Simulation summary

Q: What does DFT (PBE) give for Y3Sc2In3N8 (space group Pm, monoclinic) (+1.5% axial strain in the [010] direction)?
A: The longest distance from Sc to its first shell of neighbours is 2.206 Å and the mean transverse strain is -0.839 %.

Q: What does DFT (PBE) give for Sc8P3I3 (space group C2/m) (-0.5% uniaxial strain along [001])?
A: The longest distance from Sc to its first shell of neighbours is 3.309 Å and the mean transverse strain is 0.142 %.